Computed values

thortveitite-type In2Ge2O7 (space group C2/m) by an optimally tuned hybrid with spin-orbit coupling -> computed band-gap energy 5.1 eV [observed: band gap = 4.43 eV]
SrMnSi (space group P4/nmm) by DFT-HSE06 -> computed band-gap energy 0.2 eV
KTlTa2Te2O12 (space group Imm2) by DFT-HSE06 -> computed band-gap energy 4.2 eV
Ba$_{4}$Hf$_{3}$O$_{8}$(O$_{2}$)$_{2}$ (space group C2/m) by DFT-HSE06 -> computed band-gap energy 4.3 eV
Hf$_{7}$SnV$_{8}$W$_{4}$O$_{48}$ (space group P1) by DFT-HSE06 -> computed band-gap energy 4.7 eV
Ca3C16Br2 (space group R-3m) by r²SCAN+rVV10 -> computed band-gap energy 0.0 eV
MgZnTeSe (space group P3m1) by DFT-HSE06 -> computed band-gap energy 2.2 eV
Pb$_{15}$RhS$_{32}$ (space group P1) by DFT-HSE06 -> computed band-gap energy 0.2 eV
LiAgSiS$_{3}$ (space group C222$_{1}$) by DD-r²SCANH with spin-orbit coupling -> computed band-gap energy 3.9 eV
Li$_{2}$PbZn$_{3}$O$_{6}$ (space group P31m) by r²SCAN+rVV10 -> computed band-gap energy 0.9 eV
cubic calcium nitride by DFT-HSE06 -> computed band-gap energy 2.1 eV [observed: band gap = 1.55 eV (α, anti-bixbyite)]
Cs2HfI6 (space group Fm-3m) by HSE06+D3 -> computed band-gap energy 3.0 eV